Calculated properties

Task: estimate the HSE06 hybrid DFT result for Ag₃Al₂GaS₆ (P31m).
Answer: Debye characteristic temperature from elastic data 321.5 K

Task: estimate the DFT (PBEsol) result for HfZrAg₂ (Cmm2).
Answer: Debye characteristic temperature from elastic data 289.0 K

Task: estimate the DFT (PBEsol) result for SrZnGa₂Sn (Imm2).
Answer: Debye characteristic temperature from elastic data 224.7 K

Q: What does MACE-MPA-0 (machine-learned potential) give for Zn3PbSe4 (Pm-3m)?
A: The Debye characteristic temperature from elastic data is 255.0 K.

Task: estimate the DFT (PBEsol) result for Sr₂GaSiN (P2₁/m).
Answer: Debye characteristic temperature from elastic data 337.1 K

Task: estimate the DFT (PBEsol) result for Pb₆Se₅Te (C2/m).
Answer: Debye characteristic temperature from elastic data 200.4 K

Task: estimate the PET-OMAD-S (machine-learned potential) result for Ca₃PClIBr (Pmmm).
Answer: Debye characteristic temperature from elastic data 295.4 K

Task: estimate the PET-OMat-S (machine-learned potential) result for HfTiTe3 (P21/m).
Answer: Debye characteristic temperature from elastic data 214.9 K